Computed values

Rb8OBr3Cl3 (R-3m, rhombohedral) | HSE | calculated smallest direct gap 2.84 eV | calculated Eg (with SOC) 2.84 eV
CaZnTeO5 (C2/c) | HSE | calculated smallest direct gap 3.82 eV | calculated Eg (with SOC) 3.82 eV | calculated smallest direct gap including spin–orbit coupling (SOC) 3.82 eV
CsAl(SeO4)2 (P-3, trigonal) | HSE | calculated smallest direct gap 5.99 eV | calculated Eg (with SOC) 5.87 eV
RbNaNpCl5 (C2/c, monoclinic) | HSE | calculated smallest direct gap 3.70 eV